Simulation summary

crystal & functional & TS Cu···F distance (bond cleavage) [Å] & magnitude of the imaginary frequency at the transition state in the rigid-slab approximation [1/cm] & q_ads(TS), net Bader charge [e] & change in forward activation energy on including zero-point energy [eV] \\
\hline
CuF* → Cu* + F* on Cu(111) & rev-vdW-DF2 & 2.37 & 70 & -0.53 & -0.02 \\